DFT results

| Formula | Space group | Case | Theory | Remark | Result |
|---|---|---|---|---|---|
| bixbyite In2O3 | Ia-3 | Tc on In's site, in its lowest form at each charge | r2SCAN | not checked against measurements | charge-state transition level (3+/2+) referenced to the VBM 0.26 eV; pressure coefficient of ε(+3/+2) − EV -29 meV/GPa; d(EC − ET)/dp, +3/+2 level 63 meV/GPa |
| clean (100) surface of TiN | - | diethyl sulfide adsorbed, 1.16 nm² cell | r2SCAN+rVV10 | - | d_min(S_molecule–Ti_surface) 2.68 angstrom; net charge of the adsorbed molecule by Bader charge analysis -0.03 e |
| bare hexagonal La2O3(0001) | - | surface O atom (bonded to 2 La, and to Hf of the adsorbate; 1.1 Å above the adsorbate-free surface's top heavy atom) beside the adsorbed product of the step Hf(NMe2)4 → Hf(NMe2)3* + NMe2*, coverage 0.83 per nm² | r2SCAN+rVV10 | the product may have lower forms | shortest O–La bond length 2.42 angstrom; longest O–La bond length 2.43 angstrom; interatomic distance of the O-Hf bond (substrate to adsorbate) 1.97 angstrom |
| the gas-phase reaction AuCl(PH3) → AuCl + PH3 | - | - | a collision-limit estimate on r2SCAN-D4//PBE0-D3(BJ) | not checked against measurements | maximum possible log10 k∞ at 200 °C, k∞ in s⁻¹ -10.1; maximum possible log10 k∞ at 300 °C, k∞ in s⁻¹ -5.3; maximum possible log10 k∞ at 400 °C, k∞ in s⁻¹ -1.9 |
| interstitial N at the coincidence interface of tetragonal MoSi2(110) with Ti(0001) | - | one solute atom per 0.71 nm², matched at 4:9 surface cells, rotated by 0.1°, Ti strained by 2.8% and 2.5% | RPBE | the same calculation in r2SCAN missed its lab check; an idealized interface, with no sites tried inside the Ti; the conductor would break within itself first | Rice-Wang ΔW_sep per solute, solute retained on the cleaved MoSi₂ surface (< 0 embrittling) 0.90 eV |
| crystalline InGaZnO₄ (R3m) at a substitutional Ca doping level of 3.1×10²¹/cm³ (Zn-site fraction 25%) | - | crystal with Ga and Zn in separate layers, periodic array of neutral dopants, at the undoped r2SCAN lattice, no spin-orbit coupling | HSE06 on r2SCAN geometries | not checked against measurements | doping shift ΔEv of the lowest-energy component of the split VB edge -0.487 eV; Bloch spectral weight of the lowest level of the split VBM 12 %; doping-induced shift of the second-lowest VBM-derived level -0.233 eV; spectral weight w of the second-lowest-lying state split from the VB edge 68 % |
| Si-doped polar orthorhombic (Pca2_1) ZrO₂ with Si on 3.12% of the cation sites and uncompensated vacancies on 3.12% of the O sites | - | stress-free, one quasi-random Zr31SiO62 cell, single domain, axis 1 the long one and 3 along the polarization as counted from fluorite | HSE06 | not checked against measurements | piezoelectric coefficient e33 -1.61 C/m²; piezoelectric coefficient e31 -1.55 C/m²; piezoelectric coefficient e32 -1.21 C/m²; piezoelectric coefficient e15 -0.24 C/m²; piezoelectric coefficient e24 1.01 C/m² |
| GaAs | F4̄3m, #216 | S_As at the Ga core of the perfect 60° dislocation, Burgers vector 1/2⟨110⟩, line along ⟨110⟩, glide plane (111), core structure: glide set, with a 5/7 ring and a single period, one defect per 16.0 Å of line | HSE06 on r2SCAN geometries | not checked against measurements | most stable charge state at the dislocation core with the Fermi level at mid-gap 1 e; stable q (bulk site, EF − EV = Eg/2) 1 e |
| a-InGaZnO (In:Ga:Zn = 2:1:3) | - | In atom (bonded to 5 O; 3.81 Å from the defect) at interstitial H (charge -1; as a hydroxyl; nearest metals Zn at 2.5 Å, Zn at 2.6 Å, In at 2.7 Å, In at 2.9 Å and Zn at 2.9 Å) | HSE06 on r2SCAN geometries | such values missed their lab check, which had only other elements; a learned potential made the glass; it may ionize in a larger cell; metals trap two of the electrons, and in HSE06 such forms are almost never as stable as charge +1 | ¹¹⁵In C_Q 190 MHz |
| gas-phase dissociation Mo(iPrCp)2H2 → Mo(iPrCp)H2 + iPrCp | - | - | PBE0-D3(BJ)//ωB97X-D3(BJ) | not checked against measurements | bond cleavage energy at 0 K 4.90 eV |
| bare tetragonal W2N(001), of the β-Mo2N type | - | surface W atom (bonded to 2 N; 0.4 Å below the surface's top heavy atom; one of 8 alike) | RPBE ΔSCF on r2SCAN+rVV10 geometries | its lab check passed, but had no case like this; the surface is metastable, as it has a lower form; its calibration, in a metal, may not carry over | binding energy of the W 4f7/2 photoemission line (zero at the Fermi level, calibrated using one measured line) 31.69 eV |
| bare Rh(111) | - | aniline adsorbed, 0.99 nm² cell | optB88-vdW//r2SCAN+rVV10 | not checked against measurements; its electronic state is in doubt; r2SCAN+rVV10's magnetism here may be an artefact | energy change on adsorption of the intact molecule (negative if bound) -2.62 eV |
| SrTiO₃ in its perovskite form | - | (110) film clamped to the lattice of LaNiO3, space group Imma, pseudocubic axes a ≤ b | LDA | not checked against measurements | a 3.844 angstrom; cell length b 3.844 angstrom; c-axis lattice constant 3.759 angstrom; cell volume divided by the number of formula units 55.49 Å³; average bond angle at anions shared by neighboring octahedra 167.4 degrees; max(abs(α − 90°), abs(β − 90°), abs(γ − 90°)) 2.5 degrees |
| aqueous [Ca(C2H3O2)(H2O)6]⁺ | - | dodecahedral, singlet, ligand bound by 2 carboxyl O; ligand, in any protonation state: acetate | B3LYP-D4/C-PCM with no outer waters | - | oxygen–hydrogen bond length for the most positive hydrogen 0.969 angstrom; zero-point vibrational energy 500.8 kJ mol⁻¹; coordination number of Ca 8 |
| SiO₂ on 4H-SiC(0001) and (000-1) | - | O atom (bonded to 1 H at 1.03 Å and 2 Si at 1.74 to 1.82 Å; 2.8 Å from the defect's centre; 1.0 Å into the amorphous SiO2 from the interface at the Si face (0001) of 4H-SiC) at interstitial H (charge +1; 3.8 Å into the amorphous SiO2 from the interface at the Si face (0001) of 4H-SiC) in a stack | PBEsol ΔSCF on HSE06 geometries | atoms' shifts narrowly missed their lab check; one small model of the interface; a bond of the stack has broken | O 1s CLS vs. the same atom with the defect absent 2.39 eV; ΔEB^initial(O 1s) vs. the same atom without the defect 2.19 eV; O 1s ΔBE, final-state part (with defect minus without, same atom) 0.20 eV |
| BF₃ adsorbed on the clean β-Ga₂O₃(010) surface | - | coverage 0.73 per nm², intact | r2SCAN+rVV10 | the surface is metastable, as it has a lower form | surface deformation energy 0.66 eV; distortion energy of the adsorbate, E_dist,ads 2.69 eV; interaction energy (E_int) of the distorted fragments, adsorbate and surface -5.89 eV; E_ads,nl (nonlocal dispersion part of the adsorption energy) -0.24 eV; change in vibrational zero-point energy (ZPE) due to adsorption 0.03 eV; highest normal-mode wavenumber of the adsorbate in the harmonic approximation 1300 cm-1 |
| orthorhombic Pca2_1 ZrO₂:Ca (3.12% of cation sites) with compensating vacancies on 1.56% and additional uncompensated vacancies on 1.56% of the O sites | - | stress-free, one quasi-random Zr31CaO62 cell, single domain, axis 1 the long one and 3 along the polarization as counted from fluorite | HSE06 | not checked against measurements | elastic tensor component C11 337 GPa; elastic tensor component C22 382 GPa; elastic tensor component C33 381 GPa; elastic tensor component C23 128 GPa; elastic tensor component C13 103 GPa; elastic tensor component C12 133 GPa |
| gas-phase dissociation LaH(NHMe)2 → La(NHMe)2 + H | - | - | CCSD(T)//ωB97X-D3(BJ) | not checked against measurements | bond cleavage energy at 0 K 2.85 eV |
| polar orthorhombic (Pca21) Hf0.5Zr0.5O2 with Lu on 6.25% of the cation sites and compensating vacancies on 1.56% of the O sites | - | stress-free, one quasi-random Hf15Zr15Lu2O63 cell | r2SCAN+rVV10 | - | volume/cation 33.74 Å³; d_polar, anion average, referenced to fluorite sites 0.272 angstrom |
| otherwise hydrogen-terminated 4H-SiC(0001̄) surface | - | reaction CH3* + H* → CH2* + H2(g) (elimination from an adsorbed fragment; the group's H leaves with the other site's H) at two neighbouring top atoms (C-CH3 and C-H), 0.98 nm² cell | r2SCAN+rVV10 | not checked against measurements | energy of reaction including desorption of the gaseous product 3.95 eV; reaction energy (to the adsorbed products, before desorption) 3.88 eV; desorption energy of the gaseous byproduct 0.07 eV |
| InGaZnO4 | P2/m | Mn on Ga's site, with its cations ordered, net spin 4 μB at charge 0 and 5 μB at charge -1 | HSE06 | - | generalized coordinate change ΔQ, charge states 0/-1 2.64 amu^½ Å; largest shift in atomic position between the relaxed 0 and -1 charge states 0.26 angstrom |
| splitting of adsorbed SiCl₃N(C(CH₃)(NCH₃))(CH₃) into surface-bound SiCl₃ and N,N'-dimethylacetamidinate fragments on the NiSi(111) face terminated by both nickel and silicon | - | Me-amd: N,N'-dimethylacetamidinate | harmonic transition-state theory on rev-vdW-DF2 | this method missed its lab check on barriers; a lower, chelated state may have been missed; only an estimate, as no saddle converged | log10 of the forward rate constant in s⁻¹ at 200 °C 6.3; log10 of the forward rate constant in s⁻¹ at 300 °C 7.6; log10 of the forward rate constant in s⁻¹ at 400 °C 8.5 |
| CuCl2(001) | - | ligand transfer Cl* + Zn(C2H5)2 → C2H5* + ZnCl(C2H5), which hands C2H5 to a top Cu atom (originally bonded to 4 Cl), 1.67 nm² cell | r2SCAN+rVV10 | a lower magnetic state may exist; the product has a lower form | bond length of the newly formed C–Cu bond in the product state 2.03 angstrom |
| Al₃YN₄ | Cm, #8 | molybdenum incorporated on the aluminum sublattice, an ordered alloy, on the 2a site with 4 N neighbours at a mean 1.95 Å, in the growth that favours it most, with chemical potentials relative to the elements of 0 eV for Mo and -1.93 eV for Al | r2SCAN with HSE06 band edges | the host itself is unstable; the chemical potentials are unsure; an unsure finite-size correction; not checked against measurements | formation energy E_f of the defect with charge +3 for a Fermi level at the top of the valence band -4.44 eV |
| gaseous Si(CH3)3(OSi(OSiH3)3) | - | - | ωB97X-D3(BJ) | - | dipole moment 1.66 D |
| gaseous SiHCl | - | name: chlorosilylene | binary-encounter-Bethe (BEB) theory on Hartree-Fock orbitals with an ωB97M-V threshold | not checked against measurements | total EI cross section (10 eV) 0.123 Å²; total EI cross section (12 eV) 0.582 Å²; total EI cross section (15 eV) 1.57 Å²; total EI cross section (20 eV) 3.40 Å²; total EI cross section (30 eV) 5.65 Å²; total EI cross section (50 eV) 7.10 Å² |
| gas-phase dissociative ionization e⁻ + GaMe2(CF3) → GaMe(CF3)⁺ + CH3 + 2 e⁻ | - | - | B2GP-PLYP-D3(BJ)//ωB97X-D3(BJ) | not checked against measurements | minimum energy thermochemically required for the reaction at 0 K 10.21 eV |
| the gas-phase dissociative ionization e⁻ + CH3CF=CH2 → CH2CFCH2⁺ + H + 2 e⁻ | - | parent molecule: 2-fluoropropene | ωB97M-V//ωB97X-D3(BJ) | - | minimum energy thermochemically required for the reaction at 0 K 12.25 eV |
| alpha-Al₂O₃ | - | platinum incorporated on the aluminum sublattice | HSE06 | spin-orbit coupling matters here, and is left out; less sure for a partly filled d or f shell; a charge may not be stable; the carriers may be the host's own; the host's gap may be too narrow | charge-state transition level (2+/+) referenced to the VBM 0.10 eV; charge-state transition level (2+/+) under the CBM 8.01 eV |
| reaction Mo((CH3)3CN)2(N(CH3)2)2* → Mo(CH3C(CH2)(CH3)N)((CH3)3CN)(N(CH3)2)2* + H* on Mo(110) precovered with 3.4 C2H5 per nm² | - | 1.75 nm² cell | harmonic transition-state theory on r2SCAN+rVV10//rev-vdW-DF2 | the same calculation in rev-vdW-DF2 missed its lab check on clean surfaces' barriers; the layer rearranges into a higher form than its reference, and a lower one may exist; may be too fast, as any rise to the separated fragments isn't counted | log10 of the forward rate constant in s⁻¹ at 200 °C 6.4; log10 of the forward rate constant in s⁻¹ at 300 °C 7.5; log10 of the forward rate constant in s⁻¹ at 400 °C 8.3; base-10 logarithm of the reaction probability per incident gas molecule at 300 °C, if not blocked by the layer 0.0 |
| gas-phase reaction e + WOF₂ → WOF + F⁺ + 2e | - | - | CCSD(T)//ωB97X-D3(BJ) | not checked against measurements | minimum energy thermochemically required for the reaction at 0 K 23.44 eV |
| MgO | - | nitrogen incorporated on the oxygen sublattice, in its lowest form at each charge | r2SCAN | not checked against measurements | elastic dipole P at charge -1, Fermi level at the valence band maximum, with Pij = P δij (positive for expansion of the host) 5.0 eV |